We ran r2SCAN+rVV10//rev-vdW-DF2 on the dissociation step *Al(CH3)2Br → *Al(CH3)Br + *CH3 on the (321) facet of Mo (remark: this method puts whole depositions too far uphill) and found that its reaction energy at infinite separation of the adsorbed species is -0.59 eV. When the reaction Ru(CH3)Cp(CO)2* + O* → Ru(CH3)Cp(CO)* + CO2* on Ru(0001) is calculated with optB88-vdW//rev-vdW-DF2 (remark: this method puts whole depositions too far uphill), the reaction energy at infinite separation of the adsorbed species is 0.92 eV.